{"formula": "Mn5Fe", "sg": "Cmmm, No. 65", "xc": "DFT-PBEsol", "remark": "doubtful", "bulk modulus [GPa]": 200}
{"formula": "La2Co2Ge2N", "sg": "C2/m", "xc": "DFT-PBEsol", "bulk modulus [GPa]": 104}
{"formula": "Zr2Ta2Rh", "sg": "I4/mmm, No. 139", "xc": "DFT-PBEsol", "bulk modulus [GPa]": 167}
{"formula": "CdZn3STe3", "sg": "Amm2, No. 38", "xc": "Stillinger-Weber (force field)", "bulk modulus [GPa]": 59}
{"formula": "CaRuCoAs2", "sg": "I-4m2, No. 119", "xc": "MACE-MPA-0 (machine-learned potential)", "bulk modulus [GPa]": 66}
{"formula": "ZrTi5Ge3", "sg": "Amm2, No. 38", "xc": "SevenNet-l3i5 (machine-learned potential)", "bulk modulus [GPa]": 122}
{"formula": "Hf4AuGeN2", "sg": "P-6m2, No. 187", "xc": "MACE-MPA-0 (machine-learned potential)", "bulk modulus [GPa]": 150}
{"formula": "Ta7Nb5Cr4", "sg": "P-43m, No. 215", "xc": "PET-OMat-S (machine-learned potential)", "bulk modulus [GPa]": 184}
{"formula": "PdPt5B4", "sg": "C2, No. 5", "xc": "DFT (r2SCAN)", "bulk modulus [GPa]": 242}
{"formula": "Y2C3N6", "sg": "C2/m, No. 12", "xc": "DFT-PBEsol", "bulk modulus [GPa]": 109}
{"formula": "Hf3ZrTi4As4", "sg": "Amm2, No. 38", "xc": "DFT (r2SCAN)", "bulk modulus [GPa]": 150}
{"formula": "W3GeSi5", "sg": "I4mm", "xc": "DFT-PBEsol", "bulk modulus [GPa]": 225}
{"formula": "CoNi3Mn4", "sg": "Im-3m, No. 229", "xc": "PET-OMat-S (machine-learned potential)", "bulk modulus [GPa]": 164}
{"formula": "Ca3AuIn3Ge2", "sg": "P-62m, No. 189", "xc": "PET-OMat-S (machine-learned potential)", "bulk modulus [GPa]": 51}
{"formula": "In2Ti2O7", "sg": "C2/m, No. 12", "xc": "MACE-MPA-0 (machine-learned potential)", "bulk modulus [GPa]": 121}
{"formula": "SrCaY4O8", "sg": "F-43m, No. 216", "xc": "MACE-MPA-0 (machine-learned potential)", "bulk modulus [GPa]": 107}
{"formula": "MnIrCoSi", "sg": "Imm2, No. 44", "xc": "MACE-MPA-0 (machine-learned potential)", "bulk modulus [GPa]": 227}
{"formula": "Sc3As2Se", "sg": "Immm, No. 71", "xc": "DFT-PBEsol", "bulk modulus [GPa]": 92}
{"formula": "Y2Pt2Sn", "sg": "P4/mbm, No. 127", "xc": "PET-OMAD-S (machine-learned potential)", "bulk modulus [GPa]": 105}
{"formula": "Sr4Cu4SbAs3", "sg": "I4mm", "xc": "SevenNet-l3i5 (machine-learned potential)", "bulk modulus [GPa]": 37}
{"formula": "CoAg4Cu3", "sg": "P3m1, No. 156", "xc": "MACE-MPA-0 (machine-learned potential)", "bulk modulus [GPa]": 106}
{"formula": "HfNbTi2C4", "sg": "Cm", "xc": "SevenNet-0 (machine-learned potential)", "bulk modulus [GPa]": 261}
{"formula": "PtZnIn", "sg": "F-43m, No. 216", "xc": "PET-OMAD-S (machine-learned potential)", "bulk modulus [GPa]": 102}
{"formula": "Ga6As5N", "sg": "P31m, No. 157", "xc": "PET-MAD-S 1.6 (machine-learned potential)", "bulk modulus [GPa]": 76}
{"formula": "NaSr4B3N6", "sg": "Im-3m, No. 229", "xc": "DFT-PBEsol", "bulk modulus [GPa]": 79}
{"formula": "Pt5NiCu4", "sg": "P4/mmm", "xc": "MACE-MPA-0 (machine-learned potential)", "bulk modulus [GPa]": 179}
{"formula": "CaRuC", "sg": "P4/nmm, No. 129", "xc": "hybrid DFT (HSE06)", "remark": "doubtful", "bulk modulus [GPa]": 64}
{"formula": "Ca2ScPd3", "sg": "P4/mmm, No. 123", "xc": "DFT-PBEsol", "bulk modulus [GPa]": 74}
{"formula": "LaCuSTe", "sg": "P21/c", "xc": "hybrid DFT (HSE06)", "bulk modulus [GPa]": 64}
{"formula": "ScPtGaAl", "sg": "Cmc21, No. 36", "xc": "DFT-PBEsol", "bulk modulus [GPa]": 127}
{"formula": "LaAgSeTe", "sg": "P21/c, No. 14", "xc": "DFT-PBEsol", "bulk modulus [GPa]": 58}
{"formula": "Ge5Te6", "sg": "C2/m", "xc": "PET-OMAD-S (machine-learned potential)", "bulk modulus [GPa]": 42}